Computed values

We ran SevenNet-l3i5 (machine-learned potential) on Cs3F2Cl (P-3m1) and found that its lowest zone-center optical phonon frequency (negative if imaginary) is 32.14 cm-1.